Calculated properties

cadmium tin diarsenide (No. 166), (11-20) slab, 8.0-Å-thick slab by LDA -> work function Φ 4.79 eV
galena (lead monosulfide), (001) slab, 11.8-Å-thick slab by PBEsol -> surface energy 0.23 J/m2